{"formula": "Ru1 Ta1", "sg": "Cmcm", "case": "lattice fixed to that of TaCu", "xc": "LDA", "remark": "doubtful", "average v_F [10⁵ m/s]": 3.518}
{"formula": "Cd1 K1 P1 S4", "sg": "I4̄", "xc": "r2SCAN", "conduction-band effective mass [mₑ]": 0.65}